Computed values

r2SCAN+rVV10 with HSE06 band edges gives P43212 Y2Ge2O7(100) on I4/mcm TlInTe2(110) a valence offset (film less substrate) of -3.77 eV and a conduction offset (film less substrate) of 1.14 eV.

r2SCAN+rVV10 with HSE06 band edges gives Pm-3m ZrRu(110) on Fm-3m CsF(100) (remark: this method failed a lab check: a barrier's change between two metals on one substrate) an electron barrier of 0.98 eV and a hole barrier of 6.37 eV.

HSE06 predicts that a film of cubic AlAs(110) on tetragonal ZnSnP2(110) (remark: not checked against measurements) has a valence offset (film less substrate) of -0.16 eV and a conduction offset (film less substrate) of 0.10 eV.

r2SCAN with HSE06 band edges predicts that a ZrSi/Ge(111) stack has an electron barrier of 0.50 eV and a hole barrier of 0.16 eV.

r2SCAN with HSE06 band edges gives AuGa2 on AlGaN2(0001) (remark: this method failed its lab check) an electron barrier of 1.66 eV and a hole barrier of 2.53 eV.

r2SCAN with HSE06 band edges gives a Ta3Sb/c-BN(110) stack (remark: this method failed its lab check) an electron barrier of 3.16 eV and a hole barrier of 2.62 eV.

r2SCAN with HSE06 band edges gives Nb6C5 on SiGe(001) (remark: this method failed its lab check) an electron barrier of 0.52 eV and a hole barrier of 0.52 eV.

r2SCAN+rVV10 with HSE06 band edges predicts that P6/mmm HfB2(0001) on P-3m1 BaMg2Bi2(0001) (remark: this method failed a lab check: a barrier's change between two metals on one substrate) has an electron barrier of -0.07 eV.

r2SCAN+rVV10 gives Pt(001) on ZrO2(210) (polar orthorhombic hafnia structure) a spacing of 2.06 Å.

r2SCAN+rVV10 gives CsCl-type TiTc(100) grown on defect chalcopyrite ZnAl2Te4(100) a shortest distance across of 2.56 Å and an interface dipole of -0.57 eV.

r2SCAN+rVV10 with HSE06 band edges gives a film of rhombohedral Bi2Te2S(0001) on PuBr3-type DyCl3(010) (remark: 4f levels left out) a valence offset (film less substrate) of 3.03 eV.

r2SCAN+rVV10 with HSE06 band edges gives a ZrSSe/Mo0.25W0.75Se2 heterobilayer an electron barrier from the lower sheet into the upper of -1.291 eV.

r2SCAN+rVV10 predicts that monoclinic Nb2O5(100) grown on tetragonal Bi2O2Te(112) has a work of separation of 0.45 J/m², a shortest distance across of 2.36 Å and an interface dipole of 0.60 eV.

r2SCAN+rVV10 gives tetragonal Hf3Si2(110) grown on tetragonal ZnGa2S4(100) a shortest distance across of 2.46 Å and an interface dipole of -1.05 eV.

r2SCAN+rVV10 gives bilayer NbS2Br2 a work of separation of 0.22 J/m², a shear stiffness of 10.4 GPa/nm and a gap between the layers' outermost nuclei of 2.479 Å.

r2SCAN+rVV10 predicts that CuZn(110) on Nb2O5(111) (B-type pentoxide structure) has a spacing of 1.75 Å.